Computed values

Q: What does DFT (PBE) give for LuCrB3C (Pbam, #55)?
A: The heat of formation is -0.50 eV atom⁻¹.